MnSeTe (space group P21/c), +2.4% uniaxial strain along [001], other dimensions held | PBEsol | mean nearest-neighbour (NN) spacing 2.479 Å | shortest bond length from Te to its first coordination sphere 2.531 Å | longest Te–neighbour distance in the first coordination sphere 2.871 Å
monoclinic TaMo3Se5Te3 (space group Pm) | PBE+D3(BJ) | ⟨d⟩ from the Mo site to its 6 NNs 2.600 Å
tetragonal NaAlTe2 (space group I4/mcm), +4.5% uniaxial strain along [100] | HSEsol | calculated band gap 1.99 eV
orthorhombic Sr3AlAs3 (space group Cmce), -3% uniaxial strain along [100] | HSE06@PBE | calculated band gap 1.65 eV